First-principles data

DFT-r2SCAN gives La5AgS8 (I-4) (-0.8% biaxial strain in the (100) plane) (remark: doubtful) a hole eff. mass (directional harmonic avg.) of 1.129 m0.
r²SCAN0 gives AgInS2O8 (C2/m) a calculated minimum direct band gap of 5.604 eV and a median energy of optical excitations of 14.71 eV.
r²SCAN+D3(BJ) predicts that GaSb3S3Te3 (Pm, no. 6) (-1.5% [010] uniaxial strain) has a total energy per atom referenced to zero strain of 1.677 meV atom⁻¹ and a uniaxial stress (tension positive) of -1.289 GPa.
MS2 predicts that AlSbSe (P21/m, no. 11) (lattice fixed to that of AlAsSe) (remark: doubtful) has a hole eff. mass (directional harmonic avg.) of 0.199 m0.